Calculated properties

Q: What does DFT (r2SCAN) give for Ag$_{2}$CrTi$_{2}$S$_{6}$ (silver chromium titanium sulfide) (space group C2/m) (remark: has imaginary modes; may be too low, without LO-TO splitting)?
A: The highest phonon frequency is 393 cm-1.